{"compound": "GaLiPtZr", "space_group": "F-43m", "method": "r2SCAN meta-GGA", "conduction-band effective mass [m₀]": 1.85}
{"compound": "GaO2ScSe", "space_group": "P4mm", "method": "DFT (PBEsol)", "remark": "doubtful", "mean clamped-ion dielectric constant": 6.298, "orientationally averaged refractive index in the long-wavelength limit": 2.510}